Computed values

Q: What does PBEsol give for RhGa2 (space group P4/mmm)?
A: The mean atomic volume is 16.8 Å³ per atom.